First-principles data

PBEsol+DMFT run on BaMo2O4 (No. 63) finished: computed band gap = 0.00 eV